DFT results

Calculations on MgAl₂Se₄ (Pnma, No. 62) with r2SCAN+rVV10 yield a reaction energy for release of solid selenium of 1.70 eV per Se atom.